Calculated properties

tetragonal LaIr2Al2 (No. 139), on the lattice of LaIr2Ga2 / vdW-DF3-opt2 / DOS within ~0.2 eV of E_F 0.510 states/eV per atom